Calculated properties

ordered K1.5Na0.5ThO3 [No. 15], substitutional vanadium impurity at the Th site, 4e (0, 0.25, 0.25) | r2SCAN with HSE06 band edges | donor level (+1/0) above Ev 2.67 eV | donor level (+1/0) below Ec 2.59 eV | acceptor level (0/-1) above Ev 3.58 eV | acceptor level (0/-1) below Ec 1.68 eV | double acceptor level (-1/-2) above Ev 4.50 eV | double acceptor level (-1/-2) below Ec 0.77 eV
rhombohedral LaAlO3 [R-3c], N on O's site next to Sr on La's site | PBE0 (remark: the host may rearrange around N_O–Sr_La(+1)) | double donor level (+2/+1) above Ev 1.78 eV | transition level (+1/-1) above Ev 1.92 eV
celestine (strontium sulphate) [No. 62], substitutional Ba impurity at the Sr site | r2SCAN with HSE06 band edges | transition level (0/-2) above Ev 6.31 eV | transition level (0/-2) below Ec 1.78 eV
Bi12SnO20 [No. 197], substitutional Mn impurity at the Sn site | r2SCAN with HSE06 band edges | triple donor level (+3/+2) above Ev 0.57 eV | transition level (+1/-2) below Ec 1.06 eV
ordered GaSb0.75As0.25 [No. 121], As antisite on the Ga site | hybrid DFT (HSE06) (remark: further charges may be stable) | double donor level (+2/+1) above Ev 0.15 eV | double donor level (+2/+1) below Ec 0.72 eV | donor level (+1/0) above Ev 0.50 eV | donor level (+1/0) below Ec 0.37 eV
CuNb3O8 [No. 14], substitutional W impurity at the Nb site, 4e (0.25, 0.75, 0.42) | r2SCAN with HSE06 band edges (remark: further charges may be stable) | donor level (+1/0) above Ev 1.43 eV | donor level (+1/0) below Ec 0.35 eV
copper selenophosphate [No. 121], substitutional Tm impurity at the Cu site, position 2a, x/a = 0, y/b = 0, z/c = 0 | hybrid DFT (HSE06) (remark: further charges may be stable; 4f levels left out) | transition level (+2/0) above Ev 0.48 eV | transition level (+2/0) below Ec 0.47 eV
anatase (titania), O self-interstitial | r2SCAN with HSE06 band edges (remark: further charges may be stable) | transition level (+3/0) above Ev 1.11 eV | transition level (+3/0) below Ec 2.53 eV
Ag2BeSnSe4 [No. 82], substitutional Cr impurity at the Sn site | hybrid DFT (HSE06) | acceptor level (0/-1) above Ev 0.69 eV | acceptor level (0/-1) below Ec 0.74 eV
SrCaSn [No. 62], Sn self-interstitial | hybrid DFT (HSE06) (remark: further charges may be stable) | donor level (+1/0) above Ev 0.34 eV | donor level (+1/0) below Ec 0.33 eV | transition level (0/-2) above Ev 0.63 eV | transition level (0/-2) below Ec 0.04 eV
rock-salt lead(II) telluride [No. 225], Te monovacancy | DD-RSH-CAM (remark: further charges may be stable) | transition level (+2/0) above Ev 0.68 eV | transition level (+2/0) below Ec 0.25 eV
Cu2BeSnS4 [I-42m], N on S's site | hybrid DFT (HSE06) | acceptor level (0/-1) above Ev 0.47 eV | acceptor level (0/-1) below Ec 0.68 eV
orthorhombic zinc monoantimonide [No. 61], substitutional Te impurity at the Sb site | hybrid DFT (HSE06) | transition level (+1/-1) above Ev 0.35 eV | transition level (+1/-1) below Ec 0.27 eV
Cs3Y(PO4)2 [No. 4], substitutional vanadium impurity at the Y site, position 2a, x/a = 0.16, y/b = 0.15, z/c = 0.66 | DD-RSH-CAM | double donor level (+2/+1) above Ev 1.04 eV
stannite CuZn2InS4 [No. 121], In monovacancy | hybrid DFT (HSE06) | double acceptor level (-1/-2) above Ev 1.07 eV | double acceptor level (-1/-2) below Ec 0.97 eV | triple acceptor level (-2/-3) above Ev 1.41 eV | triple acceptor level (-2/-3) below Ec 0.63 eV
B2CS [I-42d], interstitial B | hybrid DFT (HSE06) (remark: further charges may be stable) | donor level (+1/0) above Ev 1.29 eV | donor level (+1/0) below Ec 0.93 eV
amorphous O0.4545Si0.3636N0.1818, substitutional C impurity at the N site, average over sites | hybrid DFT (HSE06) (remark: this method failed its lab check in oxides; a learned potential made the glass; HSE06 spreads holes too much in silica; the carrier often lies away from the defect) | transition level (+2/0) above Ev 0.33 eV | transition level (+2/0) below Ec 5.12 eV
Ag2SnTeS2 [No. 44], substitutional N impurity at the S site | hybrid DFT (HSE06) | acceptor level (0/-1) above Ev 0.35 eV | acceptor level (0/-1) below Ec 0.59 eV
pyrite-type PtP2 [Pa-3], P vacancy | DD-RSH-CAM | donor level (+1/0) above Ev 0.30 eV | donor level (+1/0) below Ec 1.09 eV | acceptor level (0/-1) above Ev 0.60 eV | acceptor level (0/-1) below Ec 0.79 eV | double acceptor level (-1/-2) above Ev 0.90 eV | double acceptor level (-1/-2) below Ec 0.48 eV
CuNbO3 [No. 14], substitutional Cl impurity at the O site, 4e (0.25, 0.62, 0.01) | r2SCAN with HSE06 band edges (remark: further charges may be stable) | donor level (+1/0) above Ev 1.81 eV | donor level (+1/0) below Ec 0.01 eV
Bi2TeS2 [R3m], Sn on Bi's site, site 3a at 0 0 0.21 | hybrid DFT (HSE06) | transition level (+1/-1) above Ev 0.75 eV | transition level (+1/-1) below Ec 0.41 eV
Ba4Bi2O [No. 107], Bi monovacancy, position 2a, x/a = 0, y/b = 0, z/c = 0.53 | r2SCAN+rVV10 with HSE06 band edges | double donor level (+2/+1) above Ev 0.70 eV | double donor level (+2/+1) below Ec 0.37 eV | donor level (+1/0) above Ev 1.06 eV
M'-type lutetium orthotantalate, substitutional W impurity at the Ta site | r2SCAN with HSE06 band edges | donor level (+1/0) above Ev 3.96 eV | donor level (+1/0) below Ec 1.79 eV | acceptor level (0/-1) above Ev 4.79 eV | acceptor level (0/-1) below Ec 0.96 eV
amorphous HfO2, Ca on Hf's site, mean over sites | DFT (r2SCAN) (remark: the same calculation in HSE06 failed its lab check; a learned potential made the glass) | acceptor level (0/-1) above Ev 1.25 eV | double acceptor level (-1/-2) above Ev 0.42 eV | transition level (0/-2) above Ev 0.84 eV
ZnIn2SnP4 [I-42m], Fe on Sn's site | hybrid DFT (HSE06) | double acceptor level (-1/-2) above Ev 1.07 eV | double acceptor level (-1/-2) below Ec 0.39 eV
AgSO3F [P21], O vacancy, site 2a at 0.22 0.62 0.89 | DD-RSH-CAM (remark: further charges may be stable) | transition level (+2/0) above Ev 2.22 eV | transition level (+2/0) below Ec 5.16 eV
BaAgSF [No. 129], substitutional Ni impurity at the Ag site | r2SCAN with HSE06 band edges (remark: further charges may be stable) | double donor level (+2/+1) above Ev 0.20 eV
TiNb3O6 [No. 148], substitutional Cl impurity at the O site, on the 18f position with (x, y, z) = (0.08, 0.24, 0.17) | DD-RSH-CAM (remark: further charges may be stable) | donor level (+1/0) above Ev 0.99 eV | donor level (+1/0) below Ec 0.52 eV
Sc11Nb3O24 [No. 1], substitutional Ti impurity at the Nb site, position 1a, x/a = 0.1, y/b = 0.58, z/c = 0.29 | r2SCAN with HSE06 band edges (remark: further charges may be stable) | transition level (+1/-1) above Ev 0.99 eV
Cd2SnSiAs4 [I-4], As vacancy | DD-RSH-CAM | donor level (+1/0) above Ev 0.59 eV | donor level (+1/0) below Ec 0.39 eV | acceptor level (0/-1) above Ev 0.70 eV | acceptor level (0/-1) below Ec 0.28 eV
BaAg2GeSe4 [No. 23], substitutional Cr impurity at the Ge site | DD-RSH-CAM (remark: further charges may be stable) | double acceptor level (-1/-2) above Ev 0.59 eV | double acceptor level (-1/-2) below Ec 0.73 eV
Bi2Se2S [No. 160], S antisite on the Bi site, position 3a, x/a = 0, y/b = 0, z/c = 0.2 | DD-RSH-CAM | transition level (+1/-1) above Ev 0.57 eV | transition level (+1/-1) below Ec 0.46 eV